Simulation summary

At the rSCAN level, corundum-type indium(III) oxide (remark: doubtful: it includes the strain energy of another functional's geometry) shows an energy relative to the Pbcn structure of -18.06 meV/atom.
According to GGA-PBE, rutile germania has an energy relative to the Pbcn structure of -37.14 meV/atom.